Si0.5Ge0.5(100)(2×1) at 1 ML Cl coverage (one Cl on each dimer atom), reaction SiHCl3 → SiHCl2* + Cl* (opening one of the surface's Si-Ge bonds), lateral cell area: 1.22 nm²; ωB97M-V//r2SCAN+rVV10 (remark: r2SCAN+rVV10 missed its lab check on barriers; a lower path may exist; one random arrangement of the alloy); activation barrier (from the adsorbed state) 2.68 eV; transition-state energy (relative to the separated reactants) 2.36 eV
gas-phase negative ion formation via e⁻ + CrI3 → CrI2 + I⁻; r2SCAN-D4//ωB97X-D3(BJ) (remark: not checked against measurements); thermochemical threshold energy at 0 K -1.10 eV
short-circuited RuO2(100)/Pca2_1-HfO2(001)/RuO2(100) heterostructure with each electrode terminated by its O plane, 8 cation planes thick, rutile RuO2 strained to fit the film, abrupt single-domain model, polarization counted from cubic fluorite; PBEsol on r2SCAN+rVV10 geometries (remark: the same calculation in r2SCAN+rVV10 missed its lab check; an electrode reconstructed; sensitive to spin; includes any change in the interface's bonding); change in the electron barrier on polarization switching (pointing away from the electrode minus toward it) 1.55 eV
clean (100)-oriented TiN surface, MoCl5 adsorbed on a full inhibitor layer of hexafluoroacetylacetone (enol) (bound by Hhfac → C5HO2F6* + ½ H2; 2.8 per nm²), less one molecule per cell,, lateral cell area: 1.78 nm²; transition-state theory on optB88-vdW//r2SCAN+rVV10 (remark: not checked against measurements; its electronic state is in doubt; with estimated vibrations); Arrhenius activation energy of molecular desorption (400 °C) 4.08 eV; log10 of the rate constant of molecular desorption in s⁻¹ (250 °C) -20.1; log10 of the rate constant of molecular desorption in s⁻¹ (400 °C) -11.3; log10 of the rate constant of molecular desorption in s⁻¹ (550 °C) -5.7
amorphous SiO2 with 4.1 OH per nm², reaction [C2H2N3]* + MoO2Cl2 → Cl* + [C2H2N3]MoO2Cl at a full inhibitor layer of 1,2,4-triazole (bound by triazole + OH* → C2H2N3* + H2O; 3.4 per nm²), less one molecule per cell,, 1.45 nm² cell, gas at 10 Pa; transition-state theory on ωB97M-V//r2SCAN+rVV10 (remark: not checked against measurements; one patch of a glass that a learned potential made; the slab has a lower form; with estimated vibrations); log10 of the net rate per site in s⁻¹, ignoring competing reactions (250 °C) -1.4; log10 of the net rate per site in s⁻¹, ignoring competing reactions (400 °C) -1.3; log10 of the net rate per site in s⁻¹, ignoring competing reactions (550 °C) -1.1
unsupported 3-cation-layer (110) slab cleaved from ferroelectric o-HfO2 (Pca21), polar c axis, bare surfaces; r2SCAN+rVV10 (remark: not checked against measurements; it may have no barrier to the lower form; only metastable); surface energy (mean of both faces) 2.27 J/m2; energy relative to the bulk monoclinic (P21/c) phase 1768.3 meV per cation; energy above the lowest structure found for this film 226 meV per cation; magnitude of the difference between its faces' vacuum levels 0.02 eV
the gas-phase dissociative electron attachment e⁻ + BO(OH) → B(OH) + O⁻; PBE0-D3(BJ)//ωB97X-D3(BJ) (remark: not checked against measurements); thermochemical threshold energy at 0 K 6.34 eV
unsupported 4-cation-layer (011) slab cleaved from ferroelectric o-ZrO2 (Pca21), 3 adsorbed H2O per face in a 38 Å² cell, negative face given 1 H⁺ taken from the positive face, polar direction c; HSE06 on r2SCAN+rVV10 geometries (remark: not checked against measurements; some molecules are loosely bound and turn easily; sensitive to the arrangement of H; the k-mesh can miss a band edge); ionisation energy (polarization's positive face) 7.50 eV; ionisation energy (polarization's negative face) 7.40 eV; electron affinity (polarization's positive face) 1.91 eV; electron affinity (polarization's negative face) 1.81 eV; calculated band gap (counting any surface states) 5.59 eV
reaction of MoF5(g) with 5/3 (CH3)2NNH2(g) to form Mo(s), 5/3 CH3NCH2(g), 5/6 N2(g) and 5 HF(g); r2SCAN+rVV10//rev-vdW-DF2 (remark: this method missed its lab check, putting depositions too far uphill); electronic reaction energy 2.07 eV; reaction free energy with each gas at 1 bar (200 °C) -1.45 eV; reaction free energy with each gas at 1 bar (300 °C) -2.11 eV; reaction free energy with each gas at 1 bar (400 °C) -2.77 eV
CH2NH2(a) → CH2(a) + NH2(a) at the Si-terminated NbSi2(10-12) surface; harmonic transition-state theory on r2SCAN+rVV10//rev-vdW-DF2 (remark: the same calculation in rev-vdW-DF2 missed its lab check on barriers); log10 of the forward rate constant in s⁻¹ (200 °C) 0.6; log10 of the forward rate constant in s⁻¹ (300 °C) 2.9; log10 of the forward rate constant in s⁻¹ (400 °C) 4.6; log10 of the backward rate constant in s⁻¹ (300 °C, per site at unit coverages) -7.7
Br2 adsorbed on Si(100)-(2×1), with one H on each dimer atom, coverage 0.85 per nm², intact; r2SCAN+rVV10 (remark: not checked against measurements; at best metastable, as a reacted form is lower in r2SCAN+rVV10); adsorption energy (negative if bound) -0.36 eV
gaseous BEt3⁺, doublet, cation of: triethylborane; ωB97X-D3(BJ); zero-point energy 5.376 eV